Calculated properties

Ta_Si in cobalt disilicide (Fm3̄m) was studied in PBEsol (remark: not checked against measurements), where its formation energy relative to that of Ta's most stable site (extreme Co-rich limit, where a native defect costs no energy) equals 0.11 eV, its formation energy relative to that of Ta's most stable site (extreme Si-rich limit, where a native defect costs no energy) equals 0.53 eV and its formation energy relative to that of Ta's most stable site (chemical potentials midway between their two extremes) equals 0.32 eV. Within HSE06 ΔSCF on r2SCAN+rVV10 geometries, a Cl atom (in Cl2Si; bonded to Si; one of 2 alike) of reacted SiCl2 (turned into Cl2HOSi (with OH from the slab, on Si)) on low-cristobalite SiO₂ (101) facet terminated by single silanols at 4.9/nm² (adsorption density 0.61 nm⁻²) (remark: its lab check passed, but had no case like this; other products may be lower) is found to have a core-level Cl 2p3/2 binding energy (from the vacuum level of the adsorbate-free surface, calibrated to one measured line) of 205.57 eV. HfI4 adsorbed on bare cubic TaN(100), distorted (1.54 nm² cell) was studied in transition-state theory on r2SCAN+rVV10 (remark: not checked against measurements; a structure isn't fully relaxed; the ideal slab's distortion is peculiar to this cell), where its Arrhenius activation energy of molecular desorption (250 °C) equals 4.40 eV, its log10 of the prefactor of molecular desorption in s⁻¹ (250 °C) equals 18.9, its log10 of the rate constant of molecular desorption in s⁻¹ (150 °C) equals -33.6, its log10 of the rate constant of molecular desorption in s⁻¹ (250 °C) equals -23.5, its log10 of the rate constant of molecular desorption in s⁻¹ (350 °C) equals -16.7 and its log10 of the rate constant of molecular desorption in s⁻¹ (450 °C) equals -11.9. An In atom (bonded to 4 O; 3.23 Å from the defect) at interstitial H (charge -1; as H on metal; nearest metals Zn at 1.8 Å, Zn at 2.0 Å, Ga at 2.0 Å, Ga at 2.8 Å and Zn at 3.1 Å) in amorphous InGaZnO₄ generated with a cooling rate of 3 K/ps was studied in LAK on r2SCAN geometries (remark: such values missed their lab check, which had only other elements; a learned potential made the glass; usually not the lowest form at this charge), where its quadrupole coupling C_Q of ¹¹⁵In equals -408 MHz. the CH₃CH(CH₃)CH(CH₃)CH₃/Ru(101̄5) adsorption system was studied in r2SCAN+rVV10//rev-vdW-DF2 (remark: the same calculation in rev-vdW-DF2 missed its lab check on binding energies), where its harmonic free energy of adsorption at 10 Pa (200 °C) equals 0.00 eV, its harmonic free energy of adsorption at 10 Pa (300 °C) equals 0.26 eV and its harmonic free energy of adsorption at 10 Pa (400 °C) equals 0.51 eV. Within r2SCAN-D4//ωB97X-D3(BJ), the gas-phase protolysis Rh(C2H4)2Cp + HI → Rh(C2H4)2I + CpH (remark: the same calculation in ωB97M-V missed its lab check on transition metals' reaction enthalpies) is found to have a reaction enthalpy at 298 K of 65.9 kJ/mol. One Ne atom in a-Si₃N₄ (at the bottleneck of one simulation cell, within a ring of 5 Si and 5 N, centered 1.18 Å from the nearest atom of the unperturbed glass, shortest contact Ne···N 2.20 Å) was studied in r2SCAN on r2SCAN+rVV10 geometries (remark: not checked against measurements; a learned potential made the glass; bonds of the glass change), where its barrier to permeation (highest point of the easiest path through the glass, relative to the free gas) equals 4.52 eV and its barrier to diffusion (highest point of the easiest path through the glass, relative to the lowest site) equals 4.12 eV. Within rev-vdW-DF2, a CH adlayer on the Si-terminated PtSi(011) surface (axes b < a < c) (A = 1.58 nm²) (remark: not checked against measurements; the surface itself rearranges; lies above a mixture of thinner and denser layers in rev-vdW-DF2) is found to have a mean formation energy per adsorbate (2.5 per nm², against CH4(g) and H2(g)) of 1.88 eV, a mean formation energy per adsorbate (5.1 per nm², against CH4(g) and H2(g)) of 1.88 eV and a mean formation energy per adsorbate (8.9 per nm², against CH4(g) and H2(g)) of 1.95 eV.